Computed values

| formula | space group | functional | E$_{f}$ [eV per atom] |
|---|---|---|---|
| RbZnP | P63/mmc | DFT (PBEsol) | -0.4 |